DFT results

We ran r2SCAN+rVV10 on an α-In2Se3-type monolayer of AlInTe3 (Te-Al-Te-In-Te from the bottom) (the polar form is the one with its fourfold metal below, uniform polarization reversal at fixed lattice, starting with the fourfold metal below and sixfold above, s is the path length over all atoms) (remark: not checked against measurements) and found that its change in electrostatic potential from the vacuum below to the vacuum above at s = 5.06 Å along the path is 1.18 V.